DFT (PBEsol) run on Co2AgCu (I4/mmm, tetragonal) finished: enthalpy of formation = 0.4 eV/atom
SG4 run on Fr2KAgF6 (Fm-3m, cubic), neutral F self-interstitial (F(i)), 30-atom cell, from the pure elements (remark: doubtful: it includes the strain energy of another functional's geometry) finished: defect formation enthalpy ΔH_f = 0.7 eV
LDA (VWN) run on Zr2Nb2Ru (R3m) finished: average DOS within approximately ±0.4 eV of the Fermi level = 1.006 states/eV per atom
r²SCAN+SOC run on Pd3Ag2Sn (Cmmm, orthorhombic), (0 1 0) facet, 18.4 Å film finished: specific surface energy = 1.2 J/m2
rVV10 run on Th2S2SeH2 (R-3m, rhombohedral), two-dimensional structure, 1 layer finished: theoretical band gap E_g = 2.7 eV
r²SCAN+D3(BJ) run on HfZr2TaSe8 (C2/m, monoclinic), Se-site Sb (Sb(Se)) (site 4 of 4), 1 in 16 (remark: doubtful) finished: substitutional energy = 2.5 eV
DFT (PBEsol) run on PbCdSn2Se4 (C2/m, monoclinic) finished: enthalpy of formation = -0.5 eV/atom
PBEsol+D3(BJ) run on BaSiTe3 (P-1, triclinic), (1 0 0) facet, 11.3 Å film finished: E_vac − E_VBM = 4.7 eV